Calculated properties

Calculations on GaNiCo8Ti2 (P3m1) with PBEsol yield a density of states within about 0.4 eV of the Fermi energy of 1.336 states/eV per atom, a spin polarisation in the vicinity of the Fermi level of -31.38 % and a largest atomic spin magnetic moment of 1.332 μ_B.

With N12, we obtain for Au3InSb2 (Cmcm) a reflectivity at 589 nm of 78.49 %, a RI at 589 nm of 1.747, an extinction coefficient at 589 nm of 4.994, a RI at 193 nm of 0.899 and an extinction coefficient at 193 nm of 1.850.

Calculations on LaNaK2F6 (I4/m) ((001) biaxial strain, ε = +1.5%) with HSE06 yield a calculated lowest direct band-gap energy E_dir of 8.284 eV.

With HSE06, we obtain for BiTaMg (P4/nmm) a calculated band gap of 0.00 eV.

With RPA@r2SCAN, we obtain for AgNb (P4/mmm) a heat of formation of 0.31 eV/atom.

Calculations on PdHf (P4/nmm) ((110) biaxial strain, ε = +3%) with r2SCAN+rVV10 yield a density of states within about 0.2 eV of the Fermi energy of 0.865 states/eV per atom and a mean magnitude of the group velocity on the Fermi surface of 2.346 10⁵ m/s.

With HSE06, we obtain for CrSc3N (Pm-3m) (remark: not the ground state) a V/N of 17.9 Å3/atom.

Calculations on Hg4S2SeTe (I-42m) with MS0 yield a heat of formation of -0.18 eV/atom.

With HSE06, we obtain for PtCu6Pb (P-6m2) (remark: doubtful: it includes the strain energy of another functional's geometry) a heat of formation of -0.01 eV/atom.

Calculations on ordered MgS0.5Te0.5 (P-4m2) with r2SCAN yield a V/N of 27.7 Å3/atom.

Calculations on TiCaP2O8 (C2/m) (+3.6% biaxial strain in (100), no Poisson relaxation) with r2SCAN yield a mean nearest-neighbour distance of 1.636 Å, a smallest first-neighbour distance of phosphorus of 1.504 Å and a maximum first-shell bond length around phosphorus of 1.564 Å.

Calculations on V2CaO6 (C2/m) ((001) biaxial strain, ε = +1.2%) with r2SCAN yield a V/N of 14.4 Å3/atom.

With HISS, we obtain for V3Se (I-42m) (+3% uniaxial strain along [001]) a density of states within about 0.4 eV of the Fermi energy of 0.446 states/eV per atom.

Calculations on Ag4Cl2IBr (C2) with HSE06 yield a calculated band gap of 2.58 eV.

With evGW@r2SCAN, we obtain for ordered Si0.5Sn0.5 (I-4) ((001) biaxial strain, ε = -0.8%) a calculated lowest direct band-gap energy E_dir of 1.449 eV.

With LDA, we obtain for TlPd7 (Fm-3m) (in the Pd7Al lattice) a density of states within about 0.2 eV of the Fermi energy of 1.265 states/eV per atom.